First-principles data

Calculations on the (101̄0) surface plane of Y₆AlTe₂ in P6̄2m (14.2 Å thick film) with GGA-PBEsol yield a density of states within about 0.2 eV of the Fermi energy of 1.312 states/eV per atom. Calculations on a thin film exposing the (110) face of ScAg₈Zn₂ (approximately 8 Å thick, indexed in the ordered unit cell, with Au on the outermost Ag sites) with GGA-PBEsol yield a density of states within about 0.2 eV of the Fermi energy of 0.417 states/eV per atom. Calculations on the (1 1 0) surface plane of V₂MoCr in Fm3̄m (10.5 Å thick film) with MS0 yield a density of states within about 0.2 eV of the Fermi energy of 1.024 states/eV per atom. With r²SCAN, we obtain for a thin film exposing the (100) face of Au₆AgIn₂ (slab thickness of about 9 Å) a density of states within about 0.2 eV of the Fermi energy of 0.333 states/eV per atom. Calculations on the (0 0 1) surface plane of TiIrGe in Pnma (14.7 Å thick film) with r2SCAN+SOC yield a density of states within about 0.2 eV of the Fermi energy of 0.645 states/eV per atom. Calculations on a thin film exposing the (100) face of Ru₃CoAl₄ (thickness ≈ 8 Å, indexed as {110} in the underlying cubic cell, Si substituted for the outermost Al) with HSE (remark: doubtful) yield a density of states within about 0.2 eV of the Fermi energy of 0.251 states/eV per atom. Calculations on the (0 1 0) surface plane of Ti₅WGe₂Si₂ in Cmmm (4.4 Å thick film) with optB88-vdW yield a density of states within about 0.2 eV of the Fermi energy of 0.729 states/eV per atom. Calculations on the (100) surface of PtAuCuIn in I-4m2 (6.0 Å film) with HSE (remark: doubtful) yield a density of states within about 0.2 eV of the Fermi energy of 0.353 states/eV per atom. With HSE, we obtain for the (101) surface of Sc5Pt4Sn in P4/mmm (12.8 Å film) (remark: doubtful) a density of states within about 0.2 eV of the Fermi energy of 0.471 states/eV per atom. With r²SCAN, we obtain for a (110) film of V2Mo (about 11 Å thick, with Nb for the outermost V) a density of states within about 0.2 eV of the Fermi energy of 0.788 states/eV per atom. Calculations on the (1 0 0) surface plane of SrMg₂Ag₄ in I4/mmm (14.3 Å thick film) with HSE yield a density of states within about 0.2 eV of the Fermi energy of 0.381 states/eV per atom. Calculations on the (0001) surface plane of TiCo₃ in P6₃/mmc (18.5 Å thick film) with r²SCAN (remark: doubtful) yield a density of states within about 0.2 eV of the Fermi energy of 0.782 states/eV per atom, a spin polarisation of the electronic states near the Fermi level of -75.52 % and a maximum site-projected spin moment of 1.581 μB. Calculations on a (110) film of HfFeRhAl (about 9 Å thick, with Tl for the outermost Al) with HSE12 yield a density of states within about 0.2 eV of the Fermi energy of 0.208 states/eV per atom, a spin polarisation of the electronic states near the Fermi level of 34.16 % and a maximum site-projected spin moment of 2.620 μB. With BLYP, we obtain for La₂Ni in C2/m a density of states within about 0.2 eV of the Fermi energy of 1.203 states/eV per atom. Calculations on the (11-20) surface of Ru2BiO6 in P-31m (5.2 Å film) with GGA-PBEsol yield a density of states within about 0.2 eV of the Fermi energy of 0.695 states/eV per atom. Calculations on a thin film exposing the (100) face of ScPd₅Ag₂ (~8 Å slab cut parallel to {110} of the tetragonal parent structure, with Zn occupying the outermost Ag sites) with r²SCAN yield a density of states within about 0.2 eV of the Fermi energy of 0.286 states/eV per atom. With LDA, we obtain for the (11-20) surface of Sc3O in P6322 (13.9 Å film) a density of states within about 0.2 eV of the Fermi energy of 1.333 states/eV per atom. Calculations on the (100) surface of AuCu5 in Cmmm (7.3 Å film) with HSE (remark: doubtful: the k-mesh, or the interpolation on it, may be too coarse) yield a density of states within about 0.2 eV of the Fermi energy of 0.321 states/eV per atom. With r²SCAN, we obtain for the (0001) surface of La3Co3Sb in P63/m (10.6 Å film) a density of states within about 0.2 eV of the Fermi energy of 0.708 states/eV per atom, a spin polarisation of the electronic states near the Fermi level of -31.62 % and a maximum site-projected spin moment of 1.870 μB. With N12, we obtain for the (101̄1) surface plane of Co₂Pd₃ in R3̄m (9.2 Å thick film) a density of states within about 0.2 eV of the Fermi energy of 1.397 states/eV per atom, a spin polarisation of the electronic states near the Fermi level of -50.97 % and a maximum site-projected spin moment of 1.845 μB. Calculations on the (1 1 0) surface plane of HfRhCoGa in F4̄3m (8.6 Å thick film) with r²SCAN yield a density of states within about 0.2 eV of the Fermi energy of 0.518 states/eV per atom, a spin polarisation of the electronic states near the Fermi level of 4.27 % and a maximum site-projected spin moment of 1.179 μB. Calculations on the (11-20) surface of LaPdAuAg in R3m (4.6 Å film) with r2SCAN+SOC yield a density of states within about 0.2 eV of the Fermi energy of 0.442 states/eV per atom. With r²SCAN, we obtain for the (1 0 0) surface plane of TiPt₅ in Cmmm (9.7 Å thick film) a density of states within about 0.2 eV of the Fermi energy of 0.754 states/eV per atom. With WC, we obtain for Y₂Ga₂Se in R3̄m a density of states within about 0.2 eV of the Fermi energy of 0.247 states/eV per atom. With GGA-PBEsol, we obtain for the (112̄0) surface plane of HfAuAl in P6₃/mmc (8.9 Å thick film) a density of states within about 0.2 eV of the Fermi energy of 0.919 states/eV per atom. Calculations on the (100) surface of Mg2LaPt2 in I4/mmm (8.1 Å film) with LDA (remark: doubtful) yield a density of states within about 0.2 eV of the Fermi energy of 0.463 states/eV per atom. With r2SCAN+SOC, we obtain for the (112̄0) surface plane of Y₃Bi₂S in P3̄m1 (8.4 Å thick film) a density of states within about 0.2 eV of the Fermi energy of 0.373 states/eV per atom. With LDA, we obtain for the (11-20) surface of CuAl4 in R-3m (11.2 Å film) a density of states within about 0.2 eV of the Fermi energy of 0.397 states/eV per atom. With HSE, we obtain for La₄CoBi₂ in I4/mmm a density of states within about 0.2 eV of the Fermi energy of 0.628 states/eV per atom. With r²SCAN, we obtain for the (0 0 1) surface plane of cubic dizirconium carbide in Fd3̄m (9.3 Å thick film) a density of states within about 0.2 eV of the Fermi energy of 0.491 states/eV per atom. Calculations on the (0 1 0) surface plane of Sc₂PtPdGa₄ in Amm2 (10.6 Å thick film) with HSE yield a density of states within about 0.2 eV of the Fermi energy of 0.409 states/eV per atom. With r²SCAN, we obtain for Ru2CoAl2 in I4/mmm a density of states within about 0.2 eV of the Fermi energy of 0.338 states/eV per atom, a spin polarisation of the electronic states near the Fermi level of -0.15 %, a maximum site-projected spin moment of 2.268 μB and a M_orb for the most magnetic atomic species of 0.071 μB.